DFT results

Compound; Symmetry; Functional; Remark; Highest zone-center phonon [cm-1]
Ni₅PdAl₂; I4/mmm, #139; EAM (force field); without LO-TO splitting; 334